the gas-phase reaction RuH2(CO)4 → RuH(CO)4 + H was studied in PBE0-D3(BJ), where its Ru-H bond length to the leaving ligand in the reactant equals 1.634 angstrom, its total Wiberg-Mayer bond order to the leaving ligand equals 0.55, its reciprocal of the compliance constant of the bond that breaks equals 222 N/m, its QTAIM charge of the leaving ligand in the reactant equals -0.17 e and its De (frozen fragment geometries) equals 313 kJ mol⁻¹.